Relaxed structures from a DFT study of these cases:
- P on Si's site with added H near the interface of nitrided SiO2 on the polar faces of 4H-SiC
- P on Si's site near the interface of nitrided SiO2 on the polar faces of 4H-SiC

They can include metastable forms and reference structures, such as a clean host or a free molecule. Learned potentials proposed many of the starting structures, and made any amorphous part.

A periodic cell (C83H3N13O62PSi121, charge +1), relaxed in HSE06:
283
Lattice="11.0972 0 0 -0.4268 11.089 0 -0.4669 -0.38 26.8402" pbc="T T T"
C 7.989 0.7 0.561
C 2.032 2.06 0.73
C 3.288 7.292 0.705
C 0.204 7.943 0.696
C 10.131 2.938 0.82
C 6.338 6.515 0.766
C 1.216 5.058 0.887
N 8.375 8.786 0.916
N 5.407 9.566 0.894
N 10.545 10.968 0.924
N 5.008 1.376 0.952
N 7.097 3.607 1.002
N 4.196 4.283 1.001
N 9.248 5.822 1.038
N 2.451 10.248 0.967
Si 9.729 1.133 1.322
Si 5.027 7.853 1.298
Si 1.991 8.549 1.346
Si 10.047 9.286 1.313
Si 7.105 10.008 1.271
Si 1.578 0.324 1.371
Si 6.684 1.901 1.367
Si 3.761 2.588 1.378
Si 0.766 3.33 1.438
Si 2.947 5.517 1.44
Si 8.047 7.075 1.421
Si 4.141 10.757 1.38
Si 8.778 4.134 1.452
Si 5.844 4.777 1.455
Si -0.161 6.247 1.484
C 9.683 1.132 3.23
C 4.994 7.772 3.215
C 1.991 8.498 3.247
C 10.127 9.237 3.229
C 7.129 10.028 3.202
C 1.579 0.379 3.265
C 6.71 1.855 3.263
C 3.713 2.591 3.277
C 0.747 3.332 3.309
C 8.833 4.086 3.322
C 5.857 4.826 3.324
C 2.883 5.565 3.311
C -0.119 6.285 3.339
C 7.979 7.056 3.297
C 4.143 10.732 3.268
Si 6.277 0.138 3.888
Si 3.288 0.868 3.894
Si 0.298 1.603 3.886
Si 8.406 2.351 3.9
Si 5.425 3.088 3.909
Si 2.455 3.831 3.915
Si 10.55 4.558 3.934
Si 7.558 5.328 3.934
Si 4.585 6.064 3.914
Si 1.591 6.787 3.917
Si 9.69 7.537 3.916
Si 6.699 8.297 3.869
Si 3.71 9.004 3.872
Si 0.723 9.74 3.883
Si 8.838 10.484 3.854
C 6.276 0.136 5.791
C 3.29 0.872 5.794
C 0.297 1.606 5.784
C 8.409 2.349 5.795
C 5.425 3.09 5.809
C 2.448 3.837 5.804
C 10.555 4.563 5.823
C 7.558 5.321 5.816
C 4.582 6.063 5.803
C 1.588 6.793 5.809
C 9.69 7.536 5.805
C 6.696 8.281 5.779
C 3.711 9.003 5.782
C 0.729 9.743 5.793
C 8.836 10.477 5.763
Si 1.583 0.381 6.383
Si 9.684 1.106 6.391
Si 6.704 1.856 6.418
Si 3.717 2.597 6.396
Si 0.743 3.327 6.393
Si 8.833 4.08 6.409
Si 5.851 4.824 6.423
Si 2.878 5.569 6.413
Si -0.125 6.304 6.412
Si 7.979 7.049 6.421
Si 4.996 7.784 6.419
Si 2.01 8.516 6.424
Si 10.117 9.258 6.413
Si 7.128 9.996 6.407
Si 4.144 10.725 6.41
C 1.599 0.428 8.299
C 9.683 1.101 8.274
C 6.692 1.866 8.309
C 3.671 2.586 8.308
C 0.783 3.291 8.306
C 8.839 4.084 8.282
C 5.842 4.811 8.313
C 2.88 5.57 8.295
C -0.128 6.298 8.29
C 7.984 7.043 8.315
C 4.993 7.778 8.312
C 2.002 8.526 8.323
C 10.13 9.267 8.308
C 7.127 9.994 8.303
C 4.14 10.726 8.31
Si -0.132 -0.099 8.945
Si 7.976 0.626 8.937
Si 4.996 1.351 8.947
P 2.033 2.081 8.885
Si 10.084 2.822 8.873
Si 7.132 3.591 8.94
Si 1.179 5.106 8.899
Si 9.27 5.804 8.937
Si 6.271 6.546 8.947
Si 8.413 8.774 8.942
Si 5.424 9.491 8.948
Si 4.138 4.343 8.959
Si 3.291 7.29 8.96
Si 0.294 8.021 8.956
Si 2.445 10.238 8.964
C 2.035 2.081 10.679
C 10.079 2.836 10.713
C -0.113 -0.093 10.838
C 7.985 0.636 10.829
C 4.987 1.367 10.831
C 7.136 3.6 10.828
C 1.165 5.116 10.75
C 9.271 5.803 10.833
C 6.274 6.547 10.838
C 8.413 8.783 10.831
C 5.412 9.486 10.845
C 4.145 4.335 10.855
C 3.278 7.274 10.862
C 0.277 8.021 10.858
C 2.422 10.235 10.863
Si 0.714 3.354 11.134
Si 9.702 1.145 11.442
Si 6.7 1.876 11.442
Si 8.86 4.069 11.44
Si 7.989 7.05 11.437
Si 1.582 0.385 11.499
Si 3.716 2.61 11.454
Si 5.868 4.827 11.483
Si 2.844 5.548 11.499
Si -0.125 6.283 11.493
Si 4.986 7.753 11.497
Si 1.982 8.495 11.489
Si 10.113 9.28 11.479
Si 7.117 10.001 11.457
Si 4.142 10.725 11.467
C 0.747 3.316 12.852
C 9.726 1.172 13.332
C 6.681 1.887 13.304
C 8.906 4.049 13.35
C 7.998 7.061 13.296
C 7.107 10.011 13.337
C 4.136 10.712 13.347
C 3.681 2.611 13.351
C 5.907 4.833 13.389
C 2.824 5.503 13.426
C -0.127 6.25 13.437
C 4.967 7.722 13.413
C 1.966 8.485 13.366
C 10.11 9.315 13.38
C 1.592 0.421 13.471
Si 6.254 0.164 13.946
Si 0.357 1.838 13.884
Si 8.404 2.359 13.924
Si 2.212 3.736 13.877
Si -0.369 4.379 13.883
Si 7.669 5.334 13.922
Si 3.682 8.982 13.928
Si 8.798 10.555 13.946
Si 3.335 0.889 13.996
Si 5.421 3.13 13.987
Si 9.676 7.584 13.957
Si 6.699 8.265 13.969
Si 4.553 5.962 14.058
Si 1.566 6.734 14.087
Si 0.716 9.741 14.063
C 0.736 3.297 15.165
H 6.711 8.264 15.448
O 7.969 5.456 15.528
O 3.481 8.947 15.545
O 3.635 0.978 15.613
O 8.385 2.193 15.558
O 8.542 10.745 15.573
N 6.295 0.42 15.681
N 5.362 3.109 15.74
O 4.548 5.675 15.691
N 9.505 7.784 15.663
N 0.734 9.433 15.801
N 1.634 6.802 15.857
Si 7.915 0.76 16.192
Si 5.049 1.472 16.287
H 0.716 3.272 16.252
Si 2.127 8.445 16.288
Si 8.997 6.325 16.429
Si 5.013 4.5 16.736
O 10.37 5.451 16.681
Si -0.619 8.785 16.693
Si 0.614 6.264 17.179
O 6.131 5.18 17.699
O 8.229 6.77 17.745
O 0.031 7.692 17.709
O 7.906 0.873 17.766
O 3.928 3.934 17.837
O 2.579 8.445 17.812
O 9.785 9.707 17.819
O 4.896 1.522 17.898
Si 6.884 6.348 18.524
O 1.156 5.665 18.603
O 5.968 7.672 18.694
O 0.282 0.664 18.827
Si 3.995 2.589 18.757
O 2.513 1.992 18.956
Si 10.018 10.482 19.216
Si 7.62 0.378 19.269
O 6.028 10.336 19.307
Si 2.465 8.863 19.354
O 2.071 10.429 19.378
Si 1.721 0.748 19.571
Si 5.536 8.837 19.735
O 9 -0.255 19.768
O 7.449 5.805 19.925
Si 0.683 6.38 20.027
O 3.946 8.774 19.973
O 7.413 1.721 20.135
O 10.146 6.206 20.12
O 1.427 7.842 20.077
O 4.619 2.787 20.222
O -0.375 9.831 20.561
Si 8.81 5.505 20.749
O 8.927 3.878 20.849
O 6.214 8.463 21.143
O 1.418 0.88 21.168
Si 7.917 2.701 21.332
O 1.195 5.673 21.396
Si 5.13 2.61 21.743
Si 0.21 10.694 21.829
O 6.547 3.382 21.886
O 5.444 1.075 22.172
O 8.572 6.105 22.221
O 7.616 10.415 22.159
O 8.639 1.835 22.498
Si 6.616 9.206 22.501
O 10.528 0.065 22.774
O 3.997 3.119 22.758
O 1.26 9.93 22.8
Si 8.972 0.331 23
Si 1.299 5.78 23
O 5.337 9.815 23.267
O 7.349 8.149 23.431
Si 5.29 0.237 23.546
O 1.843 4.367 23.529
Si 7.736 6.599 23.489
O 2.347 6.915 23.463
O 6.402 5.704 23.689
O -0.085 6.112 23.757
O 3.732 0.214 23.883
Si 3.192 3.664 24.034
Si 2.037 10.363 24.16
O 8.621 0.018 24.568
O 4.586 7.319 24.708
O 6.142 0.867 24.796
O 4.197 4.686 24.784
Si 5.294 5.865 24.839
O 8.645 6.535 24.805
Si 2.99 7.527 24.8
O 2.557 9.057 24.932
O 1.518 0.142 25.137
O 2.65 2.548 25.076
Si 10.128 6.049 25.106
O -0.047 2.17 25.235
O 8.277 2.365 25.373
Si 7.605 0.865 25.516
O 9.979 4.474 25.497
Si 1.433 1.661 25.686
Si 9.738 2.914 25.839
O 2.536 6.721 26.145
O -0.299 7.137 26.148
O 6.108 5.865 26.231
H 0.786 4.685 26.638

A periodic cell (C83H3N13O62PSi121, charge -1), relaxed in HSE06:
283
Lattice="11.0972 0 0 -0.4268 11.089 0 -0.4669 -0.38 26.8402" pbc="T T T"
C 7.983 0.708 0.562
C 2.024 2.069 0.733
C 3.281 7.3 0.711
C 0.198 7.953 0.696
C 10.122 2.947 0.82
C 6.329 6.526 0.769
N 4.999 1.386 0.95
C 1.206 5.069 0.884
N 8.368 8.794 0.91
N 5.398 9.573 0.893
N 10.538 10.979 0.921
N 7.087 3.617 0.989
N 4.185 4.292 0.997
N 9.241 5.833 1.026
N 2.442 10.258 0.964
Si 9.724 1.142 1.337
Si 5.019 7.862 1.315
Si 10.04 9.296 1.322
Si 7.097 10.013 1.284
Si 1.57 0.332 1.389
Si 6.674 1.912 1.376
Si 3.753 2.598 1.395
Si 8.039 7.084 1.428
Si 1.984 8.558 1.355
Si 4.132 10.766 1.394
Si 0.757 3.343 1.45
Si 8.766 4.145 1.458
Si 5.834 4.784 1.462
Si 2.936 5.524 1.453
Si -0.169 6.259 1.491
C 9.676 1.144 3.231
C 4.986 7.779 3.217
C 1.983 8.505 3.244
C 10.12 9.248 3.226
C 7.124 10.038 3.201
C 1.57 0.39 3.271
C 6.703 1.865 3.258
C 3.702 2.6 3.282
C 0.735 3.346 3.306
C 8.82 4.097 3.314
C 5.846 4.835 3.321
C 2.872 5.573 3.313
C -0.129 6.3 3.333
C 7.97 7.065 3.295
C 4.135 10.741 3.271
Si 6.273 0.149 3.896
Si 3.279 0.878 3.915
Si 0.291 1.623 3.911
Si 8.399 2.363 3.912
Si 5.417 3.095 3.922
Si 2.437 3.838 3.94
Si 10.536 4.573 3.944
Si 7.547 5.337 3.942
Si 4.573 6.069 3.926
Si 1.581 6.796 3.931
Si 9.681 7.549 3.925
Si 6.691 8.306 3.879
Si 3.7 9.01 3.882
Si 0.716 9.748 3.896
Si 8.833 10.497 3.865
C 6.277 0.144 5.784
C 3.287 0.876 5.804
C 0.292 1.628 5.79
C 8.402 2.36 5.795
C 5.42 3.095 5.807
C 2.429 3.841 5.813
C 10.533 4.585 5.802
C 7.542 5.334 5.814
C 4.569 6.066 5.804
C 1.579 6.802 5.811
C 9.678 7.553 5.802
C 6.687 8.291 5.78
C 3.705 9.003 5.776
C 0.725 9.747 5.788
C 8.833 10.491 5.763
Si 1.567 0.392 6.399
Si 9.687 1.124 6.408
Si 6.7 1.861 6.439
Si 3.705 2.61 6.417
Si 8.824 4.097 6.42
Si 5.837 4.826 6.435
Si 2.862 5.566 6.431
Si -0.14 6.314 6.424
Si 7.971 7.058 6.426
Si 4.987 7.785 6.427
Si 2.006 8.522 6.447
Si 10.115 9.273 6.423
Si 7.128 10.006 6.415
Si 4.151 10.72 6.414
Si 0.719 3.353 6.486
C 1.569 0.336 8.264
C 9.682 1.124 8.278
C 6.701 1.848 8.32
C 3.761 2.611 8.284
C 0.651 3.423 8.298
C 8.783 4.103 8.284
C 5.822 4.812 8.319
C 2.86 5.57 8.301
C -0.147 6.355 8.292
C 7.974 7.053 8.315
C 4.995 7.762 8.315
C 2.022 8.522 8.336
C 10.127 9.286 8.314
C 7.143 9.994 8.306
C 4.191 10.679 8.279
Si 10.1 2.876 8.842
Si -0.127 -0.072 8.934
Si 7.99 0.638 8.931
Si 7.109 3.582 8.932
Si 4.111 4.335 8.949
Si 1.127 5.089 8.865
Si 9.264 5.811 8.921
Si 6.268 6.536 8.942
Si 0.304 8.047 8.948
Si 8.423 8.778 8.937
Si 5.443 9.475 8.934
Si 4.966 1.315 8.957
Si 3.28 7.279 8.954
Si 2.48 10.281 8.974
P 2.527 1.597 9.103
C 2.072 2.044 10.747
C 10.072 2.836 10.699
C 1.165 5.122 10.735
C -0.097 -0.09 10.843
C 7.998 0.628 10.831
C 7.134 3.594 10.829
C 9.273 5.802 10.827
C 6.279 6.539 10.839
C 8.422 8.778 10.832
C 5.425 9.475 10.842
C 5.018 1.356 10.852
C 4.142 4.32 10.86
C 3.286 7.263 10.864
C 0.284 8.024 10.861
C 2.435 10.206 10.886
Si 0.739 3.33 11.041
Si 9.715 1.152 11.422
Si 6.717 1.869 11.44
Si 8.866 4.062 11.416
Si 7.996 7.045 11.425
Si 7.127 9.997 11.446
Si 1.604 0.362 11.53
Si 3.74 2.59 11.485
Si 5.866 4.816 11.47
Si 2.837 5.537 11.476
Si -0.116 6.277 11.467
Si 4.99 7.746 11.486
Si 1.991 8.481 11.488
Si 10.126 9.283 11.467
Si 4.15 10.717 11.462
C 0.76 3.305 12.794
C 9.736 1.168 13.325
C 6.699 1.881 13.315
C 8.912 4.046 13.338
C 8.006 7.055 13.293
C 7.118 10.005 13.337
C 3.703 2.605 13.382
C 5.913 4.826 13.39
C 2.829 5.495 13.419
C -0.122 6.245 13.427
C 4.976 7.714 13.413
C 1.973 8.471 13.38
C 10.119 9.308 13.383
C 4.147 10.702 13.359
C 1.601 0.405 13.503
Si 2.213 3.728 13.845
Si -0.356 4.367 13.832
Si 6.267 0.157 13.941
Si 0.368 1.839 13.853
Si 8.422 2.357 13.914
Si 7.677 5.326 13.908
Si 9.686 7.574 13.942
Si 3.691 8.972 13.928
Si 8.812 10.553 13.934
Si 3.347 0.88 14.007
Si 5.438 3.123 13.989
Si 4.556 5.953 14.044
Si 6.707 8.258 13.96
Si 1.569 6.718 14.074
Si 0.724 9.731 14.067
C 0.737 3.301 15.126
H 6.724 8.253 15.441
O 7.966 5.446 15.526
O 3.653 0.966 15.633
O 8.407 2.193 15.558
O 3.493 8.925 15.554
O 8.561 10.74 15.573
N 6.313 0.412 15.688
O 4.552 5.668 15.69
N 9.52 7.765 15.662
N 5.388 3.102 15.754
N 0.742 9.418 15.816
N 1.631 6.782 15.861
Si 7.936 0.76 16.177
H 0.712 3.281 16.213
Si 5.07 1.465 16.286
Si 2.133 8.423 16.277
Si 8.999 6.31 16.417
Si 5.018 4.492 16.724
O 10.364 5.433 16.707
Si -0.611 8.764 16.69
Si 0.611 6.251 17.175
O 6.122 5.176 17.71
O 8.23 6.762 17.738
O 0.03 7.675 17.724
O 7.93 0.874 17.759
O 3.93 3.928 17.836
O 2.581 8.424 17.81
O 9.786 9.685 17.825
O 4.913 1.516 17.905
Si 6.885 6.347 18.511
O 1.155 5.655 18.611
Si 4 2.581 18.744
O 5.973 7.676 18.689
O 0.279 0.656 18.823
O 2.517 1.98 18.947
Si 10.016 10.47 19.21
Si 7.627 0.379 19.253
Si 2.465 8.853 19.342
O 6.032 10.339 19.299
O 2.068 10.419 19.374
Si 1.721 0.74 19.558
Si 5.537 8.842 19.724
O 9 -0.26 19.769
O 7.444 5.813 19.923
Si 0.68 6.38 20.021
O 3.948 8.777 19.966
O 7.415 1.719 20.128
O 10.141 6.21 20.124
O 1.431 7.839 20.083
O 4.607 2.781 20.221
O -0.378 9.829 20.563
Si 8.803 5.51 20.745
O 8.919 3.881 20.844
O 6.213 8.472 21.136
O 1.417 0.88 21.157
Si 7.91 2.701 21.325
O 1.183 5.675 21.397
Si 5.12 2.61 21.739
Si 0.207 10.7 21.826
O 6.539 3.382 21.875
O 5.441 1.078 22.171
O 8.562 6.103 22.219
O 7.618 10.417 22.16
O 8.631 1.837 22.492
Si 6.614 9.21 22.497
O 10.524 0.078 22.766
O 3.989 3.121 22.755
O 1.256 9.941 22.799
Si 8.966 0.337 23.005
Si 1.284 5.785 23.002
O 5.335 9.82 23.26
O 7.343 8.148 23.422
Si 5.291 0.242 23.549
O 1.839 4.373 23.522
Si 7.73 6.597 23.491
O 2.324 6.926 23.462
O 6.396 5.703 23.687
O -0.101 6.11 23.755
O 3.731 0.219 23.878
Si 3.184 3.667 24.035
Si 2.032 10.374 24.163
O 8.615 0.019 24.568
O 4.575 7.322 24.664
O 6.146 0.87 24.79
O 4.192 4.689 24.773
Si 5.285 5.874 24.838
O 8.639 6.541 24.802
Si 2.982 7.532 24.799
O 2.554 9.065 24.923
O 1.511 0.154 25.128
O 2.64 2.548 25.067
Si 10.121 6.052 25.117
O -0.051 2.177 25.232
O 8.278 2.363 25.361
Si 7.605 0.867 25.532
O 9.967 4.474 25.483
Si 1.425 1.668 25.701
Si 9.733 2.916 25.85
O 2.547 6.728 26.142
O -0.304 7.149 26.14
O 6.09 5.893 26.225
H 0.782 4.695 26.636

A periodic cell (C83H4N13O62PSi121), relaxed in r2SCAN:
284
Lattice="11.0972 0 0 -0.4268 11.089 0 -0.4669 -0.38 26.8402" pbc="T T T"
C 7.986 0.701 0.543
C 2.026 2.06 0.711
C 3.286 7.29 0.695
C 0.209 7.949 0.688
C 10.129 2.939 0.795
C 6.342 6.515 0.755
N 5.006 1.377 0.921
C 1.215 5.059 0.862
N 8.376 8.786 0.89
N 5.407 9.566 0.863
N 2.451 10.25 0.937
N 10.543 10.97 0.895
N 7.096 3.607 0.969
N 4.194 4.285 0.97
N 9.25 5.824 1.006
Si 9.728 1.135 1.306
Si 6.681 1.902 1.35
Si 5.029 7.853 1.279
Si 1.994 8.552 1.333
Si 10.047 9.289 1.299
Si 7.105 10.007 1.254
Si 1.577 0.323 1.355
Si 3.758 2.589 1.359
Si 0.763 3.333 1.423
Si 8.777 4.136 1.431
Si 5.843 4.777 1.434
Si 2.944 5.516 1.425
Si 8.05 7.075 1.407
Si 4.141 10.757 1.357
Si -0.159 6.25 1.466
C 1.578 0.378 3.242
C 9.683 1.133 3.21
C 6.711 1.856 3.241
C 4.995 7.773 3.196
C 1.992 8.501 3.231
C 10.128 9.24 3.215
C 7.13 10.028 3.185
C 4.144 10.731 3.244
C 3.713 2.59 3.255
C 0.745 3.334 3.29
C 8.832 4.088 3.299
C 5.857 4.827 3.299
C 2.882 5.566 3.292
C -0.12 6.288 3.316
C 7.982 7.056 3.281
Si 8.838 10.486 3.846
Si 6.277 0.139 3.876
Si 3.286 0.865 3.881
Si 0.3 1.602 3.877
Si 8.408 2.353 3.888
Si 5.428 3.09 3.895
Si 2.454 3.83 3.907
Si 10.547 4.563 3.922
Si 7.556 5.328 3.925
Si 4.586 6.062 3.901
Si 1.589 6.79 3.906
Si 9.692 7.539 3.91
Si 6.701 8.297 3.86
Si 3.712 9.005 3.862
Si 0.724 9.745 3.88
C 6.277 0.136 5.779
C 3.291 0.865 5.771
C 0.298 1.603 5.766
C 8.413 2.35 5.783
C 5.434 3.092 5.786
C 2.449 3.833 5.793
C 10.549 4.57 5.804
C 7.555 5.323 5.806
C 4.584 6.063 5.785
C 1.585 6.799 5.792
C 9.693 7.538 5.798
C 6.697 8.281 5.77
C 3.713 9.002 5.771
C 0.731 9.752 5.787
C 8.837 10.479 5.754
Si 1.588 0.394 6.41
Si 9.689 1.108 6.39
Si 6.707 1.858 6.413
Si 3.73 2.584 6.378
Si 0.731 3.326 6.382
Si 8.832 4.084 6.408
Si 5.846 4.822 6.432
Si 2.878 5.576 6.402
Si -0.122 6.304 6.421
Si 7.981 7.049 6.421
Si 4.997 7.781 6.415
Si 2.008 8.52 6.423
Si 10.121 9.262 6.415
Si 7.13 9.996 6.404
Si 4.143 10.725 6.407
C 1.613 0.472 8.315
C 9.683 1.098 8.273
C 6.706 1.861 8.305
C 3.743 2.549 8.25
C 0.717 3.305 8.262
C 8.826 4.088 8.281
C 5.821 4.808 8.318
C 2.882 5.609 8.26
C -0.118 6.297 8.298
C 7.984 7.043 8.315
C 4.999 7.777 8.309
C 2.003 8.54 8.322
C 10.134 9.274 8.31
C 7.129 9.992 8.301
C 4.147 10.714 8.308
Si -0.103 -0.081 8.941
Si 7.984 0.624 8.934
Si 5.01 1.341 8.932
P 2.079 2.243 8.937
Si 10.075 2.824 8.866
Si 7.117 3.598 8.936
Si 1.21 5.067 8.908
Si 9.277 5.805 8.934
Si 6.265 6.533 8.944
Si 3.29 7.298 8.948
Si 8.418 8.775 8.941
Si 5.426 9.486 8.946
Si 4.059 4.309 8.97
Si 0.297 8.02 8.952
Si 2.433 10.266 8.959
H 2.448 3.748 9.508
C 2.033 2.057 10.738
C 10.082 2.835 10.717
C -0.114 -0.097 10.846
C 7.987 0.632 10.834
C 4.991 1.363 10.831
C 7.137 3.596 10.834
C 1.154 5.119 10.773
C 9.268 5.802 10.839
C 6.274 6.545 10.844
C 8.414 8.779 10.837
C 5.415 9.483 10.849
C 4.158 4.332 10.881
C 3.279 7.272 10.863
C 0.278 8.023 10.865
C 2.426 10.228 10.871
Si 0.718 3.349 11.163
Si 9.706 1.144 11.444
Si 6.7 1.873 11.444
Si 8.861 4.066 11.441
Si 7.987 7.048 11.442
Si 1.583 0.371 11.509
Si 3.716 2.606 11.474
Si 5.871 4.824 11.49
Si 2.844 5.542 11.502
Si -0.129 6.286 11.499
Si 4.985 7.75 11.496
Si 1.985 8.492 11.492
Si 10.115 9.28 11.481
Si 7.119 9.998 11.46
Si 4.142 10.723 11.469
C 0.738 3.316 12.885
C 9.724 1.169 13.344
C 6.683 1.882 13.316
C 7.998 7.058 13.31
C 7.109 10.008 13.349
C 3.686 2.605 13.379
C 8.902 4.049 13.364
C 5.908 4.832 13.407
C 2.825 5.503 13.443
C 4.968 7.722 13.422
C 1.968 8.485 13.38
C 10.111 9.312 13.394
C 4.137 10.711 13.36
C 1.592 0.413 13.499
C -0.13 6.253 13.457
Si 0.356 1.833 13.911
Si 8.405 2.358 13.934
Si 2.213 3.735 13.901
Si -0.374 4.38 13.908
Si 7.664 5.331 13.937
Si 3.684 8.982 13.938
Si 6.255 0.159 13.955
Si 3.334 0.883 14.017
Si 5.425 3.128 13.998
Si 9.675 7.583 13.969
Si 6.698 8.262 13.98
Si 8.803 10.552 13.955
Si 4.554 5.964 14.066
Si 1.567 6.733 14.095
Si 0.717 9.74 14.079
C 0.734 3.297 15.206
H 6.709 8.257 15.462
O 3.636 0.966 15.643
O 8.386 2.193 15.575
O 7.959 5.453 15.552
O 3.489 8.947 15.563
O 8.553 10.74 15.592
N 6.3 0.41 15.701
O 4.554 5.685 15.71
N 9.504 7.781 15.682
N 5.371 3.103 15.76
N 0.736 9.434 15.83
N 1.635 6.802 15.876
Si 7.922 0.755 16.204
Si 5.055 1.464 16.304
H 0.718 3.276 16.295
Si 2.136 8.445 16.306
Si 8.991 6.324 16.445
Si 5.014 4.498 16.742
O 10.363 5.45 16.714
Si -0.623 8.782 16.71
Si 0.615 6.264 17.191
O 6.129 5.169 17.722
O 0.031 7.692 17.737
O 7.916 0.87 17.783
O 3.916 3.935 17.84
O 8.228 6.774 17.767
O 2.594 8.435 17.834
O 9.756 9.696 17.837
O 4.905 1.519 17.922
Si 6.878 6.348 18.533
O 1.166 5.663 18.616
O 5.957 7.674 18.697
O 0.287 0.652 18.831
Si 3.998 2.595 18.763
O 2.516 1.997 18.981
Si 10.012 10.476 19.225
Si 7.622 0.388 19.288
O 6.032 10.34 19.335
Si 2.472 8.86 19.373
O 2.082 10.429 19.393
Si 1.724 0.745 19.581
Si 5.539 8.835 19.749
O 9.007 -0.232 19.803
O 7.436 5.809 19.944
Si 0.685 6.38 20.033
O 3.951 8.776 20.007
O 7.409 1.739 20.146
O 10.143 6.219 20.121
O 1.434 7.841 20.104
O 4.632 2.816 20.224
O -0.376 9.808 20.562
Si 8.807 5.523 20.758
O 8.93 3.895 20.873
O 6.233 8.441 21.149
O 1.408 0.869 21.181
Si 7.921 2.711 21.349
O 1.194 5.652 21.394
Si 5.131 2.62 21.746
Si 0.207 10.671 21.833
O 6.551 3.386 21.916
O 5.438 1.074 22.152
O 8.574 6.145 22.222
O 7.588 10.428 22.161
O 8.656 1.835 22.502
Si 6.602 9.204 22.508
O 10.522 0.032 22.78
O 3.985 3.122 22.754
O 1.264 9.902 22.794
Si 8.967 0.325 23.004
Si 1.294 5.783 22.998
O 5.302 9.808 23.248
O 2.348 6.924 23.442
Si 5.277 0.238 23.53
Si 7.729 6.613 23.495
O 7.335 8.167 23.461
O 1.831 4.374 23.551
O 6.396 5.707 23.663
O -0.099 6.129 23.732
O 3.715 0.23 23.863
Si 3.185 3.663 24.039
Si 2.035 10.358 24.153
O 8.618 0.007 24.571
O 4.59 7.319 24.695
O 6.136 0.867 24.773
O 4.2 4.681 24.782
Si 5.298 5.863 24.828
O 8.634 6.533 24.811
Si 2.993 7.526 24.788
O 2.576 9.062 24.927
O 1.503 0.131 25.119
O 2.648 2.533 25.066
Si 10.125 6.051 25.094
O -0.056 2.158 25.203
O 8.267 2.365 25.344
Si 7.597 0.864 25.511
O 9.981 4.467 25.457
Si 1.422 1.652 25.676
Si 9.732 2.91 25.817
O 2.524 6.705 26.117
O -0.288 7.146 26.117
O 6.135 5.864 26.205
H 0.791 4.686 26.612
